DFT results

crystal; functional; remark; log10 of the rate constant for desorption in s⁻¹ at 200 °C; log10 of the rate constant for desorption in s⁻¹ at 300 °C; log10 of the rate constant for desorption in s⁻¹ at 400 °C
CuI adsorbed on Al-terminated theta-CuAl₂(001); detailed balance with unit sticking on optB88-vdW//rev-vdW-DF2; the same calculation in rev-vdW-DF2 missed its lab check on binding energies; -17.2; -11.5; -7.4
IrO₃ on Ir(211); detailed balance with unit sticking on r2SCAN+rVV10//rev-vdW-DF2; the same calculation in rev-vdW-DF2 missed its lab check on binding energies; -35.5; -26.1; -19.6
AlH2Cp adsorbed on Al-terminated RuAl(100); detailed balance with unit sticking on r2SCAN+rVV10//rev-vdW-DF2; the same calculation in rev-vdW-DF2 missed its lab check on binding energies; -9.7; -4.8; -1.5
CH₃C(CH₃)O on Mo(110); detailed balance with unit sticking on rev-vdW-DF2; this method missed its lab check on binding energies; -1.8; 1.7; 4.1
CH₃C(CH₂)CH₃ adsorbate on TaSi₂(101̄2), Si-terminated; detailed balance with unit sticking on rev-vdW-DF2; this method missed its lab check on binding energies; 8.6; 10.2; 11.4
HCN–NiSi(010) adsorption system (nickel/silicon surface termination, Miller indices in the b < a < c setting); detailed balance with unit sticking on rev-vdW-DF2; this method missed its lab check on binding energies; -1.4; 1.8; 4.0
SiCl₃CH₂CHCH₂ adsorbed on the Co/Si-terminated CoSi₂(110) surface; detailed balance with unit sticking on r2SCAN+rVV10//rev-vdW-DF2; the same calculation in rev-vdW-DF2 missed its lab check on binding energies; 2.7; 5.6; 7.6
SiH₂Cl₂* on the Ni-terminated δ-Ni₂Si(100) surface (axes b < a < c); detailed balance with unit sticking on RPBE//rev-vdW-DF2; the same calculation in rev-vdW-DF2 missed its lab check on binding energies; 6.1; 7.9; 9.2
adsorbed SiCl₂ on the Ru/Si-terminated (110) surface of CsCl-type RuSi; detailed balance with unit sticking on optB88-vdW//rev-vdW-DF2; the same calculation in rev-vdW-DF2 missed its lab check on binding energies; -8.6; -4.2; -1.1
SiCl₃N(CH₃)₂ adsorbed on tetragonal MoSi₂(110) with mixed Mo/Si termination; detailed balance with unit sticking on r2SCAN+rVV10//rev-vdW-DF2; the same calculation in rev-vdW-DF2 missed its lab check on binding energies; 2.6; 5.3; 7.2
SiFI₃ adsorbate on Mo₃Si(110), Si-terminated; detailed balance with unit sticking on RPBE//rev-vdW-DF2; "the same calculation in rev-vdW-DF2 missed its lab check on binding energies; some starts fell apart, so it may be short-lived"; 9.7; 11.0; 11.9
CHCOH adsorbed on Cu(111); detailed balance with unit sticking on r2SCAN+rVV10//rev-vdW-DF2; the same calculation in rev-vdW-DF2 missed its lab check on binding energies; -7.2; -2.8; 0.2
cyclo[C(CH(CH3)2)CH2CH2C(CH3)CHCH] adsorbed on Ru(0001); detailed balance with unit sticking on r2SCAN+rVV10//rev-vdW-DF2; the same calculation in rev-vdW-DF2 missed its lab check on binding energies; -13.3; -7.6; -3.7
AlCl₂F adsorbed on an aluminum-terminated γ-TiAl(110) slab; detailed balance with unit sticking on RPBE//rev-vdW-DF2; the same calculation in rev-vdW-DF2 missed its lab check on binding energies; 3.0; 5.4; 7.1
atomic F adsorbed on Mo/N-terminated β-Mo2N(001); detailed balance with unit sticking on r2SCAN+rVV10//rev-vdW-DF2; the same calculation in rev-vdW-DF2 missed its lab check on binding energies; -41.4; -31.6; -24.8
adsorbed CH₃Cl on Si-terminated tetragonal WSi₂(112); detailed balance with unit sticking on optB88-vdW//rev-vdW-DF2; the same calculation in rev-vdW-DF2 missed its lab check on binding energies; 10.7; 11.2; 11.6
adsorbed SiI₃N(C(CH₃)(NCH(CH₃)₂))(CH(CH₃)₂) on CoSi(100) (Co/Si termination); detailed balance with unit sticking on r2SCAN+rVV10//rev-vdW-DF2; "the same calculation in rev-vdW-DF2 missed its lab check on binding energies; an adsorbate has partly split; a lower, chelated state may have been missed; the slab's lower magnetic state isn't used"; -10.0; -5.0; -1.5
CH₃OH adsorbed on the Al/Ni-terminated NiAl(110) surface; detailed balance with unit sticking on rev-vdW-DF2; this method missed its lab check on binding energies; 8.9; 10.0; 10.8
HBr adsorbate on Al₃Ta(110), Al-terminated; detailed balance with unit sticking on r2SCAN+rVV10//rev-vdW-DF2; the same calculation in rev-vdW-DF2 missed its lab check on binding energies; 11.2; 11.6; 11.9
SiBr₂Cl₂ adsorbate on NbSi₂(101̄2), Si-terminated; detailed balance with unit sticking on optB88-vdW//rev-vdW-DF2; the same calculation in rev-vdW-DF2 missed its lab check on binding energies; 11.4; 12.2; 12.8
N2O adsorbed on Rh(111); detailed balance with unit sticking on r2SCAN+rVV10//rev-vdW-DF2; "the same calculation in rev-vdW-DF2 missed its lab check on binding energies; the slab's lower magnetic state isn't used"; 8.1; 9.5; 10.5
N2 adsorbed on Al/Co-terminated CoAl(110); detailed balance with unit sticking on optB88-vdW//rev-vdW-DF2; the same calculation in rev-vdW-DF2 missed its lab check on binding energies; 6.6; 8.1; 9.1
cyclo[CH2CH2CH2CHCH] adsorbed on W(110); detailed balance with unit sticking on RPBE//rev-vdW-DF2; the same calculation in rev-vdW-DF2 missed its lab check on binding energies; 10.5; 11.8; 12.7
Si-terminated C49-TiSi₂(021) slab (cell edges a < c < b) with adsorbed Si₂Cl₆; detailed balance with unit sticking on optB88-vdW//rev-vdW-DF2; the same calculation in rev-vdW-DF2 missed its lab check on binding energies; 10.9; 11.9; 12.5